Calculated properties

rev-vdW-DF2 gives the reaction Ni(CH2CHCH2)(Cp)* → Ni(cyclo[CCHCHCHCH])(CH2CHCH2)* + H* on Si-terminated NiSi2(111) precovered with 5.2 H per nm² (1.15 nm² cell) (remark: DFT didn't follow the whole path) a dTS(C-H), breaking bond of 1.54 Å, a ν‡ (magnitude of the imaginary frequency, fixed slab) of 1128 1/cm, a net Bader charge of the adsorbate at the transition state of -1.28 e and a ZPE difference between transition state and initial state of -0.23 eV. rev-vdW-DF2 gives the elementary step cyclo[CH2CH2CH2CH2CH]* → cyclo[CH2CH2CH2CHCH]* + H* on D0₂₃-type ZrAl3(110) with Al termination a dTS(C-H), breaking bond of 1.62 Å, a ν‡ (magnitude of the imaginary frequency, fixed slab) of 807 1/cm, a net Bader charge of the adsorbate at the transition state of -0.83 e and a ZPE difference between transition state and initial state of -0.17 eV. rev-vdW-DF2 gives the reaction Rh(acac)3* → Rh(CH3C(O)CHC(CH2)O)(acac)2* + H* on Rh(111) predosed with 15.9 Zn per nm² (1.57 nm² cell, acac: acetylacetonate) a dTS(C-H), breaking bond of 1.69 Å, a ν‡ (magnitude of the imaginary frequency, fixed slab) of 1081 1/cm, a net Bader charge of the adsorbate at the transition state of -0.65 e and a ZPE difference between transition state and initial state of -0.24 eV. rev-vdW-DF2 predicts that the reaction CH4* → CH3* + H* on Si-terminated Mo3Si(110) precovered with 7.4 CH3 per nm² (1.35 nm² cell) (remark: the layer has a lower arrangement that the search missed; the barrier may be too high, as the path starts above the reactants' lowest state; the layer rearranges into a higher form than its reference, and a lower one may exist) has a dTS(C-H), breaking bond of 1.61 Å, a ν‡ (magnitude of the imaginary frequency, fixed slab) of 619 1/cm, a net Bader charge of the adsorbate at the transition state of -0.51 e and a ZPE difference between transition state and initial state of -0.08 eV. rev-vdW-DF2 predicts that the reaction Ni(tmeda)Cl2* → Ni(CH3N(CH2)CH2CH2N(CH3)CH3)Cl2* + H* on Ni/Si-terminated NiSi(111) precovered with 5.2 Cl per nm² (1.54 nm² cell, tmeda: tetramethylethylenediamine) (remark: the layer rearranges into a higher form than its reference, and a lower one may exist; the search may have missed a lower arrangement of the layer) has a dTS(C-H), breaking bond of 1.76 Å, a ν‡ (magnitude of the imaginary frequency, fixed slab) of 909 1/cm, a net Bader charge of the adsorbate at the transition state of -0.45 e and a ZPE difference between transition state and initial state of -0.15 eV. rev-vdW-DF2 gives the reaction Ir(cod)(Cp)* → Ir(cyclo[CCH2CH2CHCHCH2CH2CH])(Cp)* + H* on Ir(211) (cod: 1,5-cyclooctadiene) (remark: the barrier may be far too high, as the path may not begin at the reactant's lowest pose) a dTS(C-H), breaking bond of 1.49 Å, a ν‡ (magnitude of the imaginary frequency, fixed slab) of 667 1/cm, a net Bader charge of the adsorbate at the transition state of 0.03 e and a ZPE difference between transition state and initial state of -0.17 eV. rev-vdW-DF2 gives the reaction HCHO* → HCO* + H* on Mo(110) precovered with 10.7 F per nm² (1.12 nm² cell) (remark: the layer has a lower arrangement that the search missed; the layer rearranges into a higher form than its reference, and a lower one may exist) a dTS(C-H), breaking bond of 1.67 Å, a ν‡ (magnitude of the imaginary frequency, fixed slab) of 874 1/cm, a net Bader charge of the adsorbate at the transition state of -1.04 e and a ZPE difference between transition state and initial state of -0.13 eV. rev-vdW-DF2 gives the elementary step CH3NC(CH3)O* + * → CH3C(O)NCH2* + H* on Co(0001) a dTS(C-H), breaking bond of 1.54 Å, a ν‡ (magnitude of the imaginary frequency, fixed slab) of 987 1/cm, a net Bader charge of the adsorbate at the transition state of -0.71 e and a ZPE difference between transition state and initial state of -0.17 eV. rev-vdW-DF2 predicts that the reaction Ni(EtCp)2* → Ni(cyclo[C(CHCH3)CHCHCHCH])(EtCp)* + H* on Al/Ni-terminated NiAl(110) precovered with 21.9 Ni per nm² (1.64 nm² cell) (remark: the program warned about an electronic state) has a dTS(C-H), breaking bond of 1.59 Å, a ν‡ (magnitude of the imaginary frequency, fixed slab) of 695 1/cm, a net Bader charge of the adsorbate at the transition state of 0.04 e and a ZPE difference between transition state and initial state of -0.19 eV. rev-vdW-DF2 predicts that HCOOH(ads) → COOH(ads) + H(ads) on chd-precovered (1.2 nm⁻²) Ru(10-15) (1.69 nm² cell, chd: 1,3-cyclohexadiene) (remark: the saddle is mainly another motion than the bond's breaking) has a dTS(C-H), breaking bond of 1.16 Å, a ν‡ (magnitude of the imaginary frequency, fixed slab) of 149 1/cm, a net Bader charge of the adsorbate at the transition state of -0.49 e and a ZPE difference between transition state and initial state of -0.05 eV. rev-vdW-DF2 gives the splitting of surface-bound Co(CH2CHCH2)(CO)3 into surface-bound Co(CH2CHCH)(CO)3 and H on the Co/Si-terminated (100) face of CoSi already carrying 20.5 adsorbed cobalt atoms per square nanometer (1.56 nm² cell) (remark: DFT didn't follow the whole path) a dTS(C-H), breaking bond of 1.73 Å, a ν‡ (magnitude of the imaginary frequency, fixed slab) of 777 1/cm, a net Bader charge of the adsorbate at the transition state of -1.71 e and a ZPE difference between transition state and initial state of -0.14 eV. rev-vdW-DF2 gives the reaction Co(acac)2* → Co(CH3C(O)CHC(CH2)O)(acac)* + H* on Si-terminated CoSi2(111) precovered with 8.1 H per nm² (1.49 nm² cell, acac: acetylacetonate) (remark: the layer has a lower arrangement that the search missed) a dTS(C-H), breaking bond of 1.45 Å, a ν‡ (magnitude of the imaginary frequency, fixed slab) of 946 1/cm, a net Bader charge of the adsorbate at the transition state of -1.11 e and a ZPE difference between transition state and initial state of -0.16 eV. rev-vdW-DF2 predicts that the reaction Ni(CH2CHCH2)(Cp)* → Ni(CH2CHCH)(Cp)* + H* on Ni-terminated δ-Ni2Si(100) (axes b < a < c) precovered with 4.8 I per nm² (1.05 nm² cell) (remark: the barrier may be too high, as the path starts above the reactants' lowest state; the layer rearranges into a higher form than its reference, and a lower one may exist) has a dTS(C-H), breaking bond of 1.67 Å, a ν‡ (magnitude of the imaginary frequency, fixed slab) of 873 1/cm, a net Bader charge of the adsorbate at the transition state of -0.48 e and a ZPE difference between transition state and initial state of -0.15 eV.